compound & symmetry & system & theory & remark & result \\
\hline
Ag$_2$KSbTe$_4$ & I$\bar{4}$2m & - & HSE06@PBE & doubtful: the step to a band edge, which was taken from another method's bands, may not hold here & calculated energy band gap 0.9 eV \\
PtS$_2$Se$_2$Sn & Pm & - & HSE06@PBE & - & calculated lowest direct band-gap energy E$_{dir}$ 1.676 eV \\
Si7C & C2/m & neutral Si vacancy (site 1 of 7), 32-atom cell, Si-rich & PBEsol & - & formation energy E$_f$ 1.9 eV \\
CdHg$_2$S$_3$SeZn & Pmm2 & - & LDA & - & heat of formation -0.5 eV/atom \\
CdMgSe$_4$Zn$_2$ & P$\bar{4}$2m & - & PBE & doubtful & average high-frequency dielectric constant 6.666; zero-frequency electronic refractive index (directional average) 2.582 \\
CsO$_9$W$_3$ & P6/mmm & - & PBEsol & - & N(E) within ~0.4 eV of E$_F$ 0.119 states/eV per atom \\
BBrN$_2$Sr$_2$ & R$\bar{3}$m & S-on-Br substitution (S$_{Br}$), on 1 of 4 sublattice sites & LDA & - & net spin magnetic moment per cell 1 Bohr magnetons; maximum spin magnetic moment on a single atom 0.243 Bohr magnetons \\
AuCu$_4$Y & F$\bar{4}$3m & neutral Y vacancy (V$_{Y}$), 24-atom host supercell & PBE & - & mean outward relaxation of the nearest neighbours around the defect -0.045 Å; largest displacement of a host atom 0.057 Å \\